Computed values

Ga2Sr2Ge3 (Cmcm) by r²SCAN -> Ga 4s electron count per atom (filled states) 1.3, centroid of the occupied Ga 4s PDOS (E_F = 0) -5.90 eV, Ga 4p electron count per atom (filled states) 2.0, centroid of the occupied Ga 4p PDOS (E_F = 0) -3.89 eV, Ge 4s electron count per atom (filled states) 1.5, centroid of the occupied Ge 4s PDOS (E_F = 0) -8.51 eV